Formula, Space group, System, Method, Remark, Defect formation energy [eV]
LiSnS2, R-3m, "neutral Li vacancy, 28-atom cell, from the pure elements", PET-MAD-S 1.6 (machine-learned potential), -, 1.8
tetragonal BeInAlSe4, #82, "neutral Al on the Be site (Al_Be), relative to the pure elements, supercell of 56 atoms", PET-MAD-S 1.6 (machine-learned potential), -, -0.2
tetragonal SrRh4Si3, #123, "neutral Sr self-interstitial (Sr_i), relative to the pure elements, supercell of 32 atoms", rev-vdW-DF2, doubtful: it includes the strain energy of another functional's geometry, 4.9
orthorhombic Pd5Au2Ag, #55, "neutral Au vacancy (V_Au), relative to the pure elements, supercell of 32 atoms", optB88-vdW, doubtful: it includes the strain energy of another functional's geometry, 1.4
orthorhombic In7AlPAs7, #25, "neutral In on the As site (In_As) (site 7 of 7), relative to the pure elements, supercell of 32 atoms", DFT-LDA, doubtful: it includes the strain energy of another functional's geometry, 1.9
Zr3Ti3GeSi2, P31m, "neutral Zr vacancy, 27-atom cell, from the pure elements", HSE06 hybrid DFT, doubtful: it includes the strain energy of another functional's geometry, 5.0
Pd8Si2P, P-1, "neutral C interstitial, 33-atom cell, from the pure elements", HSE06 hybrid DFT, doubtful: it includes the strain energy of another functional's geometry, 2.8
tetragonal LaRuCoB2, #119, "neutral La self-interstitial (La_i), relative to the pure elements, supercell of 25 atoms", DFT (PBEsol), -, 3.8
Ga5Al3N4P4, R3m, "neutral O interstitial, 48-atom cell, from the pure elements", DFT (PBEsol), -, -2.3
tetragonal Zr2Ir3PtSi4, #115, "neutral Pt on the Ir site (Pt_Ir) (5-fold site), relative to the pure elements, supercell of 30 atoms", DFT (PBEsol), -, -0.2
hexagonal V2IrC, #194, "neutral O at an interstitial site (O_i), relative to the pure elements, supercell of 32 atoms", r2SCAN meta-GGA, doubtful, 0.6
orthorhombic ZrPdSi, #62, "neutral Si vacancy (V_Si), relative to the pure elements, supercell of 24 atoms", DFT (PBEsol), -, 3.7
La2Ir4InAs3, P-4m2, "neutral He interstitial, 30-atom cell, from the pure elements", r2SCAN meta-GGA, -, 2.0
orthorhombic ordered Ta0.5Nb0.5Mo, #47, "neutral Ta on the Mo site (Ta_Mo) (next to 4 Mo and 4 Ta), relative to the pure elements, supercell of 32 atoms", r2SCAN meta-GGA, -, 0.1
tetragonal SrNiSi, #129, "neutral Ni vacancy (V_Ni), relative to the pure elements, supercell of 24 atoms", DFT (PBEsol), -, 1.2
tetragonal Y4Ru3Rh, #123, "neutral Rh vacancy (V_Rh), relative to the pure elements, supercell of 32 atoms", SevenNet-l3i5 (machine-learned potential), -, 1.5
hexagonal ZrNbAlC, #187, "neutral C vacancy (V_C), relative to the pure elements, supercell of 32 atoms", DFT-LDA, doubtful: it includes the strain energy of another functional's geometry, 3.5
orthorhombic CdHgZn2Te4, #38, "neutral Cd vacancy (V_Cd), relative to the pure elements, supercell of 32 atoms", r²SCAN+rVV10, -, 2.5
tetragonal TlCuF3, #140, "neutral Cu vacancy (V_Cu), relative to the pure elements, supercell of 30 atoms", DFT (PBEsol), -, 2.0
tetragonal VAu6Ag, #123, "neutral Au vacancy (Vac_Au) (next to 4 Ag and 8 Au), relative to the pure elements, supercell of 32 atoms", r2SCAN meta-GGA, -, 0.5
In8PAs6Sb, Fmm2, "neutral In vacancy (next to 4 As), 32-atom cell, from the pure elements", r²SCAN+D3(BJ)-ATM, doubtful: it includes the strain energy of another functional's geometry, 3.8
hexagonal HfPdGe, #186, "neutral Ge on the Pd site (Ge_Pd), relative to the pure elements, supercell of 36 atoms", PET-OMat-S (machine-learned potential), -, 2.3
orthorhombic NbWMo2Se8, #44, "neutral Mo on the Se site (Mo_Se) (site 4 of 4), relative to the pure elements, supercell of 24 atoms", r2SCAN meta-GGA, doubtful: it includes the strain energy of another functional's geometry, 3.7
Ca5Bi3O12, P-62m, "neutral O vacancy (5-fold site), 40-atom cell, from the pure elements", WC, doubtful: it includes the strain energy of another functional's geometry, 2.0